Calculated properties

With rev-vdW-DF2, we obtain for TiMoTe4 (P-6m2) (+3% biaxial strain in the (0001) plane, other dimensions held) (remark: doubtful) an elastic strain energy of 18.08 meV atom⁻¹.

With PBE+D3(BJ), we obtain for Ga₃In₅Se₅S₃ (Pm, No. 6) (+3% biaxial strain in the (001) plane) an elastic strain energy of 12.13 meV atom⁻¹ and an average in-plane stress (tensile positive) of 2.362 GPa.

With PET-OMAD-S (machine-learned potential), we obtain for a sheet of Sn2Ge2P2IBr (+1.5% biaxial strain in its plane) an elastic strain energy of 2.367 meV atom⁻¹ and a mean normal membrane stress (tension positive) of 1.092 N/m.

Calculations on RuSrBaO₄ (I4mm, No. 107) (-1% biaxial strain in the (001) plane) with PET-MAD-S 1.6 (machine-learned potential) yield an elastic strain energy of 2.932 meV atom⁻¹ and an average in-plane stress (tensile positive) of -3.302 GPa.

Calculations on MoWN₂ (P3̄m1, No. 164) (-3% uniaxial strain along [1-100]) with PET-OMat-S (machine-learned potential) yield an elastic strain energy of 14.25 meV atom⁻¹ and a uniaxial normal stress (compression negative) of -15.29 GPa.

Calculations on Al₂GaInSe₆ (R3, No. 146) (+2.4% biaxial strain in the (0001) plane) with PET-OMat-S (machine-learned potential) yield an elastic strain energy of 10.40 meV atom⁻¹ and an average in-plane stress (tensile positive) of 2.950 GPa.

Calculations on CdGe2I6 (P-3m1) (+3% biaxial strain in the (0001) plane) with rev-vdW-DF2 yield an elastic strain energy of 8.537 meV atom⁻¹ and an average in-plane stress (tensile positive) of 1.230 GPa.

Calculations on γ-TiH (P42/mmc) (-2.4% biaxial strain in the (001) plane) with WC (remark: doubtful) yield an elastic strain energy of 7.500 meV atom⁻¹.

With SevenNet-0 (machine-learned potential), we obtain for Pb2ZrTiO6 (Pmm2) (+1.5% uniaxial strain along [100], other dimensions held) an elastic strain energy of 1.756 meV atom⁻¹ and a uniaxial normal stress (compression negative) of 2.555 GPa.

With PET-OMAD-S (machine-learned potential), we obtain for an atomically thin sheet of WTe₂ (+0.5% biaxial strain in its plane) an elastic strain energy of 0.544 meV atom⁻¹ and a mean normal membrane stress (tension positive) of 0.482 N/m.

With PET-OMat-S (machine-learned potential), we obtain for Ru3RhCo2Al6 (Cmmm) (+1.6% biaxial strain in the (001) plane) an elastic strain energy of 6.756 meV atom⁻¹ and an average in-plane stress (tensile positive) of 5.125 GPa.

Calculations on TiZrBa₂O₆ (Fm3̄m, No. 225) (+1.6% biaxial strain in the (110) plane, other dimensions held) with GGA-PBE yield an elastic strain energy of 8.222 meV atom⁻¹ and an average in-plane stress (tensile positive) of 5.547 GPa.

Calculations on Mo₅W₃ (C2, No. 5) (+2.4% biaxial strain in the (001) plane) with EAM (force field) yield an elastic strain energy of 26.95 meV atom⁻¹ and an average in-plane stress (tensile positive) of 11.08 GPa.

Calculations on α-GeTe (-0.5% biaxial strain in the (11-20) plane) with GGA-PBEsol yield an elastic strain energy of 0.473 meV atom⁻¹ and an average in-plane stress (tensile positive) of -0.515 GPa.

With PBE+rVV10L, we obtain for Zr₃N (R3̄c, No. 167) (-2.25% biaxial strain in the (0001) plane) (remark: doubtful: it includes the strain energy of another functional's geometry) an elastic strain energy of 24.30 meV atom⁻¹.

Calculations on Zn₃Hg₅S₇Se (P3m1, No. 156) (-1.5% biaxial strain in the (11-20) plane, other dimensions held) with GGA-PBE yield an elastic strain energy of 4.788 meV atom⁻¹ and an average in-plane stress (tensile positive) of -2.018 GPa.

Calculations on GaIn₃Te₂Se₂ (P3m1, No. 156) (-0.5% uniaxial strain along [1-100]) with LDA yield an elastic strain energy of 0.124 meV atom⁻¹ and a uniaxial normal stress (compression negative) of -0.282 GPa.

With GGA-PBEsol, we obtain for Al2CS (R3m) (-3% biaxial strain in the (0001) plane) an elastic strain energy of 25.95 meV atom⁻¹ and an average in-plane stress (tensile positive) of -9.417 GPa.

With MACE-MPA-0 (machine-learned potential), we obtain for AlIn₂ScO₆ (R3, No. 146) (-1% uniaxial strain along [0001]) an elastic strain energy of 0.699 meV atom⁻¹ and a uniaxial normal stress (compression negative) of -1.919 GPa.

Calculations on an atomically thin sheet of Zr₂TiS₆ (+2.4% uniaxial strain in its plane, at right angles to a shortest lattice vector, other dimensions held) with GGA-PBEsol yield an elastic strain energy of 4.984 meV atom⁻¹ and a 2D uniaxial stress σ (positive in tension) of 1.800 N/m.

With MACE-MPA-0 (machine-learned potential), we obtain for Al₃In₃N₄As₂ (P3m1, No. 156) (+0.75% biaxial strain in the (0001) plane) an elastic strain energy of 0.973 meV atom⁻¹ and an average in-plane stress (tensile positive) of 1.186 GPa.

Calculations on Na2O (Fm-3m) (+2.4% biaxial strain in the (110) plane, other dimensions held) with GGA-PBE yield an elastic strain energy of 5.779 meV atom⁻¹ and an average in-plane stress (tensile positive) of 2.410 GPa.

With GGA-PBEsol, we obtain for Cd₂Zn₂LaNaP₄ (Pm, No. 6) (+3% uniaxial strain along [010]) an elastic strain energy of 5.909 meV atom⁻¹ and a uniaxial normal stress (compression negative) of 3.107 GPa.

With GGA-PBE, we obtain for CoIrSi₂ (P2₁, No. 4) (-2.4% uniaxial strain along [001]) an elastic strain energy of 3.871 meV atom⁻¹ and a uniaxial normal stress (compression negative) of -4.357 GPa.

With r2SCAN+rVV10, we obtain for O1-NiO2 (P-3m1) (+0.75% biaxial strain in the (0001) plane) an elastic strain energy of 1.575 meV atom⁻¹ and an average in-plane stress (tensile positive) of 3.469 GPa.

Calculations on Li₆O₂ClBr (P4/mmm, No. 123) (+3.6% uniaxial strain along [001], other dimensions held) with GGA-PBE yield an elastic strain energy of 3.392 meV atom⁻¹ and a uniaxial normal stress (compression negative) of 2.668 GPa.

With PET-OMat-S (machine-learned potential), we obtain for Sn₂ZnMg₃O₈ (R3̄m, No. 166) (+0.8% uniaxial strain along [0001]) an elastic strain energy of 0.493 meV atom⁻¹ and a uniaxial normal stress (compression negative) of 1.756 GPa.

Calculations on rock-salt AgCl (Fm-3m) (-3% biaxial strain in the (111) plane, other dimensions held) with GFN1-xTB (tight binding) yield an elastic strain energy of 16.91 meV atom⁻¹ and an average in-plane stress (tensile positive) of -4.461 GPa.

Calculations on GaInPAs (R3m, No. 160) (+1.5% uniaxial strain along [0001], other dimensions held) with r²SCAN yield an elastic strain energy of 2.371 meV atom⁻¹ and a uniaxial normal stress (compression negative) of 2.152 GPa.

Calculations on Ti₅NbC₂N₂ (C2, No. 5) (+1% biaxial strain in the (001) plane) with GFN1-xTB (tight binding) yield an elastic strain energy of 2.296 meV atom⁻¹ and an average in-plane stress (tensile positive) of 3.434 GPa.

With CHGNet 0.3.0 (machine-learned potential), we obtain for L12 Ru₃Nb (-2.4% biaxial strain in the (001) plane, other dimensions held) an elastic strain energy of 28.86 meV atom⁻¹ and an average in-plane stress (tensile positive) of -13.79 GPa.

Calculations on Ni₆FeMn (P4/mmm, No. 123) (+1.5% biaxial strain in the (100) plane, other dimensions held) with MACE-MPA-0 (machine-learned potential) yield an elastic strain energy of 6.592 meV atom⁻¹ and an average in-plane stress (tensile positive) of 5.986 GPa.